Formula; Case; Theory; Result
NbI5 + TiCl4 → NbClI4 + TiCl3I TS (ligand exchange, gas phase); S = 0 pathway, step 2 of 2; ωB97X-D3(BJ); "Ti–I distance (bond formed in the reaction) 2.71 angstrom; Mayer bond order (MBO) of the Ti–I bond created during the reaction 0.78"
Ti(CH3O)3I + CH3OH → Ti(CH3O)4 + HI (gas-phase protonolysis); -; ωB97X-D3(BJ); "bond length r(Ti–I) (reactant 1, reacting bond) 2.59 angstrom; Mayer bond index for the Ti-I bond that reacts in the first reactant 0.97; Hirshfeld charge of Ti in the first reactant 0.55 e; separation between the H and O atoms of the second reactant's reacting bond 0.96 angstrom; MBO(H–O) for the reacting bond in the second reactant 0.98"